Computed values

According to r2SCAN, YMgAg2 (space group Fm-3m) (no spin) has a shear modulus of 16.3 GPa and a Young's modulus of 45.3 GPa.
According to PBEsol, Sm3SnC (space group Pm-3m, No. 221) has a PBEsol gap of the bands other than f, at the valence in the Hubbard-I limit of 0.0 eV.
At the r²SCAN+rVV10 level, YTiS3 (space group Pnma) shows a density of 3.95 g/cm³, an energy above competing phases of 37 meV/atom, a cohesive energy of 5.71 eV/atom and a states at Fermi level of 0.15 per eV per atom.
At the r²SCAN+rVV10 level, GaOCl (space group Pca21) shows a net magnetic moment of 0.0 μB per atom.
At the r²SCAN+rVV10 level, FeCuCs$_{2}$Cl$_{6}$ (space group No. 139) shows a net magnetic moment of 0.0 μB per atom.
At the r2SCAN level, PdK$_{2}$F$_{4}$ (space group No. 12) shows a density of 3.60 g/cm³, an energy above competing phases of -37 meV/atom and a cohesive energy of 3.72 eV/atom.
According to r2SCAN, CrCoNd$_{2}$O$_{6}$ (space group No. 14) (remark: 4f moments left out) has a net magnetic moment of 0.3 μB per atom.
Experimentally, LiMgBN2 (tetragonal) has a density of 1.81 g/cm³ (X-ray density). According to r2SCAN, LiMgBN2 (space group I-4m2) has a density of 1.85 g/cm³, an energy above competing phases of -17 meV/atom and a cohesive energy of 4.89 eV/atom.
At the r²SCAN+U level, WPaRb$_{2}$O$_{6}$ (space group No. 139) shows a volume of 15 Å³ per atom.
Experimentally, FeF2 (P42/mnm) has an ordered moment of 4 μB (for Fe, 23 K). Experimentally, FeF2 (amorphous) has a saturation moment per atom of 1.3 μB (film, approximate; saturated at high field, below 21 K, magnetization). At the r²SCAN+U+rVV10 level, FeF$_{2}$ (space group No. 12) shows a largest atomic moment of 3.45 μB, a magnetisation of 0.43 T and a lead of parallel spins over the best other order of -21.8 meV per magnetic atom.
According to PBE, Cr$_{2}$MnNiO$_{6}$ (space group No. 146) has a density of 5.38 g/cm³, an energy above competing phases of 17 meV/atom and a cohesive energy of 5.21 eV/atom.
At the r²SCAN+rVV10 level, Sc2S3-type Lu$_{2}$Se$_{3}$ shows a volume of 27 Å³ per atom.
According to PBE, SnNiHf (space group No. 190) has a net magnetic moment of 0.0 μB per atom.
According to PBE, NiMgP (space group No. 62) has a formation energy of -0.6 eV per atom.
At the r²SCAN+U level, MnNiKF$_{6}$ (space group No. 74) shows a volume of 15 Å³ per atom.
At the r²SCAN+rVV10 level, TlCu2Br3 (space group Cmc21) shows a bulk modulus of 23 GPa.